Simulation summary

| crystal | system | functional | remark | result |
|---|---|---|---|---|
| bare Cu(111) slab | reaction RuO4 → RuO3* + O* at a full inhibitor layer of butanethiol (bound by BuSH → C4H9S* + ½ H2; 6.1 per nm²), cell footprint 1.48 nm², gas pressure set to 10 Pa | transition-state theory on optB88-vdW//r²SCAN+rVV10 | not checked against measurements; from a constrained structure, not a true saddle; the inhibitors move aside, over an unknown barrier; the top may be a constrained point on the way into the layer; the top of the way in, as none of the reaction's own was located; with estimated vibrations | log10 of the reaction probability per collision (250 °C) -9.2 |
| pristine TiN(100) | reaction [C4H9S]* + InMe3 → Me* + [C4H9S]InMe2 (InMe3 = trimethylindium) at a full inhibitor layer of butanethiol (bound by BuSH → C4H9S* + ½ H2; 5.6 per nm²), cell footprint 1.78 nm² | r²SCAN+rVV10 | not checked against measurements; from a constrained structure, not a true saddle; the constraint may raise the top; the reference layer relaxed to a lower form | transition-state energy (relative to the separated reactants) 1.57 eV |
| bare Ru(0001) slab | dicobalt hexacarbonyl tert-butylacetylene adsorbed on a full inhibitor layer of butanethiol (bound by BuSH → C4H9S* + ½ H2; 5.7 per nm²), cell footprint 1.57 nm², gas pressure set to 10 Pa | transition-state theory on rev-vdW-DF2//r²SCAN+rVV10 | not checked against measurements; with estimated vibrations | log10 of the equilibrium fractional coverage by the intact molecule, ignoring reactions (250 °C) -10.1 |
| bare W(110) slab | reaction AlMe2(OiPr) → AlC4H10O* + CH3* (AlMe2(OiPr) = isopropoxodimethylaluminium) at a full inhibitor layer of butanethiol (bound by BuSH → C4H9S* + ½ H2; 6.1 per nm²), cell footprint 1.48 nm² | r²SCAN+rVV10 | not checked against measurements; the inhibitors move aside, over an unknown barrier; the top may be a constrained point on the way into the layer | transition-state energy (relative to the separated reactants) 2.88 eV; shift of the transition-state energy by the inhibitor (inhibited less uninhibited surface, each at its best site) 5.87 eV |